Calculated properties

Na3InI3Cl3 in P1
functional: DFT-PBEsol
remark: doubtful: the cell and its end members may not have kept one structure
energy relative to the composition-weighted average of Na3InCl6 and Na3InI6 in their R-3 forms: 11.77 meV/atom